Simulation summary

the gas-phase dissociation SiF3(OH)⁺ → SiF2(OH)⁺ + F by ωB97M-V//ωB97X-D3(BJ) (remark: not checked against measurements) => dissociation energy at 0 K 2.41 eV
gas-phase dissociation FeCpCl⁻ → FeCp + Cl⁻ by ωB97M-V//ωB97X-D3(BJ) (remark: not checked against measurements; a ground state's spin is unsure) => dissociation energy at 0 K 2.59 eV
gas-phase dissociation Hf(OMe)4(AsH3)⁻ (rearranged) → Hf(OMe)3(AsH3)⁻ (rearranged) + OCH3 by ωB97M-V//ωB97X-D3(BJ) (remark: not checked against measurements) => dissociation energy at 0 K 4.51 eV
gas-phase fragmentation of SiFClBr2⁺ to Cl⁺ and neutral SiFBr2 by ωB97M-V//ωB97X-D3(BJ) (remark: not checked against measurements) => dissociation energy at 0 K 7.07 eV
gas-phase dissociation RuEt(CO)⁻ → Ru(CO)⁻ + C2H5 by ωB97M-V//ωB97X-D3(BJ) (remark: not checked against measurements; unsure, as CCSD(T) disagrees; a ground state's spin is unsure) => dissociation energy at 0 K 2.19 eV
gas-phase dissociation nOctSH⁻ (in loosely held pieces) → CH2CH2CH2CH2CH2CH2SH⁻ (rearranged) + C2H5, parent molecule: 1-octanethiol by ωB97M-V//ωB97X-D3(BJ) (remark: not checked against measurements; the ion is at best metastable) => dissociation energy at 0 K 0.67 eV
loss of Cl⁻ from gaseous BCl2(NSi2H6)⁻ to give BCl(NSi2H6) by ωB97M-V//ωB97X-D3(BJ) (remark: not checked against measurements; the ion is at best metastable) => dissociation energy at 0 K 1.57 eV
gas-phase dissociation ZnH(NMe2)⁺ → Zn(NMe2)⁺ + H by ωB97M-V//ωB97X-D3(BJ) (remark: not checked against measurements) => dissociation energy at 0 K 3.25 eV
the gas-phase dissociation CF2=CH⁻ → CF2C⁻ + H, parent molecule: 2,2-difluorovinyl radical by ωB97M-V//ωB97X-D3(BJ) (remark: not checked against measurements) => dissociation energy at 0 K 3.99 eV
gas-phase fragmentation of PH2Br⁺ to H⁺ and neutral PHBr by ωB97M-V//ωB97X-D3(BJ) (remark: not checked against measurements) => dissociation energy at 0 K 7.19 eV
loss of I⁻ from gaseous CCl3I⁻ to give CCl3 by ωB97M-V//ωB97X-D3(BJ) (remark: not checked against measurements) => dissociation energy at 0 K 0.36 eV
gas-phase dissociation GaMe2(SH)⁻ → GaMe2 + SH⁻ by ωB97M-V//ωB97X-D3(BJ) (remark: not checked against measurements) => dissociation energy at 0 K 1.71 eV
the gas-phase dissociation Zn(dmae)⁺ → Zn⁺ + dmae, dmae: 2-dimethylaminoethoxo by ωB97M-V//ωB97X-D3(BJ) (remark: not checked against measurements; the ion is at best metastable) => dissociation energy at 0 K 4.49 eV
loss of Cl⁻ from gaseous SeCl2⁻ to give SeCl by ωB97M-V//ωB97X-D3(BJ) (remark: not checked against measurements) => dissociation energy at 0 K 1.27 eV
bond cleavage in gaseous SbCl2(NCO)⁻ yielding SbCl(NCO)⁻ and a neutral Cl atom by ωB97M-V//ωB97X-D3(BJ) (remark: not checked against measurements) => dissociation energy at 0 K 3.36 eV
bond cleavage in isolated VO(NH2)2⁻ giving VO(NH2)⁻ + NH2 by ωB97M-V//ωB97X-D3(BJ) (remark: not checked against measurements) => dissociation energy at 0 K 3.70 eV
gas-phase dissociation StBu⁺ (rearranged) → (CH3)2CS⁺ + CH3, parent molecule: tert-butanethiyl radical by ωB97M-V//ωB97X-D3(BJ) (remark: not checked against measurements) => dissociation energy at 0 K 3.52 eV
gas-phase fragmentation of WOBr⁺ to O⁺ and neutral WBr by ωB97M-V//ωB97X-D3(BJ) (remark: not checked against measurements) => dissociation energy at 0 K 12.80 eV
gas-phase dissociation GeH2Et2⁺ → GeH2Et⁺ + C2H5 by ωB97M-V//ωB97X-D3(BJ) (remark: not checked against measurements) => dissociation energy at 0 K 1.34 eV
loss of H⁻ from gaseous CdH2⁻ to give CdH by ωB97M-V//ωB97X-D3(BJ) (remark: not checked against measurements; the ion is at best metastable) => dissociation energy at 0 K 2.14 eV
gas-phase dissociation (CF3CO)2O⁻ → CF3C(O)OCO⁻ (as loosely held pieces) + CF3, parent molecule: trifluoroacetic anhydride by ωB97M-V//ωB97X-D3(BJ) (remark: not checked against measurements) => dissociation energy at 0 K 0.83 eV
CoF⁻ → F⁻ + Co (gas phase) by ωB97M-V//ωB97X-D3(BJ) (remark: not checked against measurements) => dissociation energy at 0 K 2.95 eV
gas-phase dissociation IrCp(chd)⁺ → IrCp⁺ + chd, chd: 1,3-cyclohexadiene by ωB97M-V//ωB97X-D3(BJ) (remark: not checked against measurements) => dissociation energy at 0 K 4.41 eV
the gas-phase dissociation SnOBr2⁺ → SnBr2⁺ + O by ωB97M-V//ωB97X-D3(BJ) (remark: not checked against measurements) => dissociation energy at 0 K 2.32 eV